{"formula": "Zr2NiRuBi2", "sg": "I-42d", "xc": "r²SCAN", "bulk modulus [GPa]": 127}
{"formula": "YMn2Ga5", "sg": "I4/mmm", "xc": "r²SCAN", "mean Bader basin volume (Y) [Å³]": 15.0, "mean Bader basin volume (Mn) [Å³]": 13.1, "mean Bader basin volume (Ga) [Å³]": 18.5}
{"formula": "RaV(PO4)2", "sg": "C2/m", "xc": "r²SCAN+U", "electron mass (along a) [m_e]": 2.2, "electron mass (along b) [m_e]": 5.7}
{"formula": "Rb2KNpO5", "sg": "Immm", "xc": "r²SCAN", "quadrupole coupling size (K) [MHz]": 4.01, "highest NQR line (K) [MHz]": 2.00, "field gradient Vzz (Np) [×10²¹ V/m²]": -48.2, "field gradient's asymmetry (Np)": 0.08}
{"formula": "Rb3In(OH)6", "sg": "R-3c", "xc": "r²SCAN+SOC", "r2SCAN gap with the coupling [eV]": 3.82}
{"formula": "Ga3Se4", "sg": "P-43m", "xc": "r²SCAN+rVV10", "colour CIELAB (L*)": 44, "colour CIELAB (a*)": -3, "colour CIELAB (b*)": -19, "colour CIELAB (C*)": 19}
{"formula": "KAcSiS4", "sg": "P21/m", "xc": "r²SCAN+rVV10", "mean Bader basin volume (K) [Å³]": 21.7, "mean Bader basin volume (Ac) [Å³]": 24.1, "mean Bader basin volume (Si) [Å³]": 5.5, "mean Bader basin volume (S) [Å³]": 33.2}
{"formula": "AuSnIrS3", "sg": "Cmcm", "xc": "r²SCAN", "sunlight absorbed by an opaque piece [%]": 61, "daylight through a 10 nm film [%]": 33, "width of hyperbolic range [eV]": 0.00, "mean interband ε2 from 800 to 2500 nm": 7.2}
{"formula": "LaBeTiN3", "sg": "P21/m", "xc": "r²SCAN", "electrons per atom (filled shells, La 5d)": 1.3, "band centre from the valence band top (filled shells, La 5d) [eV]": -2.98, "electrons per atom (filled shells, La 4f)": 0.3, "band centre from the valence band top (filled shells, La 4f) [eV]": -1.90, "electrons per atom (filled shells, Ti 3d)": 2.1, "band centre from the valence band top (filled shells, Ti 3d) [eV]": -2.96}
{"formula": "Ba3ScRhO6", "sg": "R-3c", "xc": "r²SCAN", "mean electron effective mass [m_e]": 3.40}
{"formula": "Bi2Ga2Al2O9", "sg": "Pbam", "xc": "r²SCAN", "bulk modulus [GPa]": 117}
{"formula": "CaY4", "sg": "I4/m", "xc": "r²SCAN", "mean Bader basin volume (Ca) [Å³]": 18.3, "mean Bader basin volume (Y) [Å³]": 38.6}
{"formula": "C11H13NO3S", "sg": "P-1", "xc": "HSE06", "calculated least direct gap [eV]": 4.62, "calculated band gap with spin-orbit coupling [eV]": 4.59}
{"formula": "Cs2Mg2S3", "sg": "C2/m", "xc": "r²SCAN+rVV10", "mean Bader charge (Cs) [e]": 0.79, "mean Bader charge (Mg) [e]": 1.67, "mean Bader charge (S) [e]": -1.64}
{"formula": "K2CaGeCl6", "sg": "R3", "xc": "r²SCAN+SOC", "valence spin splitting [meV]": 0.00, "conduction spin splitting [meV]": 10, "conduction spin splitting coefficient α [eV Å]": 0.11}
{"formula": "wurtzite-stannite Cu2HgSiSe4", "xc": "r²SCAN", "bulk modulus [GPa]": 66}
{"formula": "La2NiPd3Ge4", "sg": "P-4m2", "xc": "r²SCAN", "electrons per atom (filled shells, La 5d)": 2.1, "band centre from the Fermi level (filled shells, La 5d) [eV]": -2.55, "electrons per atom (filled shells, La 4f)": 0.2, "band centre from the Fermi level (filled shells, La 4f) [eV]": -1.93, "electrons per atom (filled shells, Ni 3d)": 8.9, "band centre from the Fermi level (filled shells, Ni 3d) [eV]": -1.68}
{"formula": "Fe14AlSi", "sg": "P4/mmm", "xc": "r²SCAN", "nearest neighbours (Fe–Fe) [Å]": 2.45, "nearest neighbours (Fe–Si) [Å]": 2.48, "nearest neighbours (Fe–Al) [Å]": 2.51}
{"formula": "Y6C2AsSe3", "sg": "C2/m", "xc": "r²SCAN", "interband ε2 (3 eV)": 5.3, "interband ε2 (5 eV)": 8.1}
{"formula": "HgMnCl6", "sg": "R-3m", "xc": "r²SCAN+U+rVV10", "net magnetic moment [μB/atom]": 0.00}
{"formula": "AlGeTe3", "sg": "P-31m", "xc": "r²SCAN+rVV10", "shear modulus [GPa]": 16.6, "Young's modulus [GPa]": 41.8, "Poisson ratio": 0.26, "density [g/cm³]": 5.37, "hydrostatic bulk modulus [GPa]": 23.0, "universal anisotropy index": 4.9}
{"formula": "Sr2Au6Ga3", "sg": "R-3c", "xc": "r²SCAN", "volume [Å³/atom]": 20.7}
{"formula": "BiMgIrO6", "sg": "P-31c", "xc": "r²SCAN", "electrons per atom (filled shells, Bi 6s)": 1.3, "band centre from the valence band top (filled shells, Bi 6s) [eV]": -8.88, "electrons per atom (filled shells, Bi 6p)": 1.1, "band centre from the valence band top (filled shells, Bi 6p) [eV]": -4.86, "electrons per atom (filled shells, Ir 5d)": 6.2, "band centre from the valence band top (filled shells, Ir 5d) [eV]": -4.64}
{"formula": "Sn5Se7", "sg": "C2/m", "xc": "HSE06", "calculated band gap [eV]": 0.00}
{"formula": "Sr2NiOsO6", "sg": "R-3", "xc": "r²SCAN+U", "volume [Å³/atom]": 12.2}
{"formula": "LaGaPo2", "sg": "R-3m", "xc": "r²SCAN+rVV10", "nearest neighbours (Ga–Po) [Å]": 3.29, "nearest neighbours (La–Po) [Å]": 3.31}
{"formula": "InSnTe", "sg": "R-3m", "xc": "r²SCAN+rVV10", "bulk modulus [GPa]": 27}
{"formula": "Ca2IrGe2", "sg": "P4/mbm", "xc": "r²SCAN", "plasma frequency [eV]": 2.92, "rms Fermi velocity [×10⁵ m/s]": 4.58, "resistivity times mean free path [×10⁻¹⁶ Ω m²]": 27.1, "lowest plasma frequency [eV]": 2.41, "highest plasma frequency [eV]": 3.14, "resistivity times mean free path along best axis [×10⁻¹⁶ Ω m²]": 23.9}
{"formula": "HfTi3Cu2", "sg": "P4mm", "xc": "r²SCAN", "electrons per atom (filled shells, Hf 5d)": 3.3, "band centre from the Fermi level (filled shells, Hf 5d) [eV]": -1.84, "electrons per atom (filled shells, Ti 3d)": 2.9, "band centre from the Fermi level (filled shells, Ti 3d) [eV]": -1.46, "electrons per atom (filled shells, Cu 3d)": 9.7, "band centre from the Fermi level (filled shells, Cu 3d) [eV]": -3.56}
{"formula": "Cu3SeI", "sg": "P1", "xc": "r²SCAN+rVV10 shifted to the HSE06 gap", "calculated onset above band gap [eV]": 0.03, "onset of direct absorption at 10 per μm [eV]": 2.93, "direct absorption at 589 nm [per μm]": 4.4, "efficiency of an ideal solar cell 0.5 μm thick by direct absorption [%]": 30.7}
{"formula": "KTl2RhCl6", "sg": "P21/c", "xc": "r²SCAN+rVV10", "calculated least direct gap [eV]": 1.90, "calculated band gap with spin-orbit coupling [eV]": 1.71}
{"formula": "Mg7In6", "sg": "R-3m", "xc": "r²SCAN", "absorption of a small sphere in water (400 to 700 nm) [μm²/μm³]": 5.2, "absorption of a small sphere in water (700 to 1350 nm) [μm²/μm³]": 1.1}